Computed values

With HSE06, we obtain for the (001) surface of GdRu2B2 [Fddd] (7.3 Å film) (remark: doubtful: it includes the strain energy of another functional's geometry) a surface energy γ of 2.27 J/m².